First-principles data

crystal & symmetry & case & method & result \\
\hline
Zr4C5 & I4/m & - & DFT (r2SCAN) & lowest zone-centre optic mode frequency (negative when imaginary) 168.8 cm^-1 \\
InHCl & I4/mmm & at a pressure of 6 GPa & HISS & lowest zone-centre optic mode frequency (negative when imaginary) 37.21 cm^-1 \\
Nb6SnIr & Pm-3 & - & PET-OMAD-S (machine-learned potential) & ΔEf -0.29 eV/atom \\
Mg3Te2Se & Immm & - & DFT (r2SCAN) & ΔEf -1.12 eV/atom \\
Hf2CN4 & P-3m1 & -2% strain applied along the [0001] axis & hybrid DFT (HSE06) & a 3.525 Å; c-axis lattice parameter 7.838 Å; density ρ 8.369 g cm⁻³; average nearest-neighbour interatomic distance 1.713 Å; smallest first-neighbour distance of carbon 1.220 Å; maximum first-shell bond length around carbon 1.220 Å \\
ScNbS4 & P2/c & - & SevenNet-l3i5 (machine-learned potential) & isotropic shear modulus μ (Hill approximation) 22.79 GPa; Young's modulus E in the Hill approximation 61.26 GPa; Poisson's ratio (Hill) 0.344; aggregate compressional wave velocity VP 5.282 km s⁻¹; transverse acoustic velocity vT in polycrystalline form 2.577 km s⁻¹; ΘD (elastic) 310.2 K \\
HgAl4Sb4S & R3m & - & TASK & calculated min. direct gap 1.091 eV \\
cupric oxide & P4_2/mmc & -2.4% strain applied along the [001] axis & DFT (PBEsol) & resistivity–mean free path product in the basal plane 15.76 10⁻¹⁶ Ω m²; out-of-plane (c-axis) ρλ product 8.191 10⁻¹⁶ Ω m²; energy relative to the unstrained structure 4.542 meV per atom; applied uniaxial stress (σ > 0 for tension) -5.728 GPa \\